{"compound": "Fe4PbSr4Ba2O10Cl6", "space_group": "P4/mmm", "method": "r2SCAN+U", "total magnetic moment per atom [μB per atom]": 0.00}
{"compound": "HfAlTe", "space_group": "P4/nmm", "method": "r2SCAN+D4", "formation energy from the elements [eV/atom]": -0.55}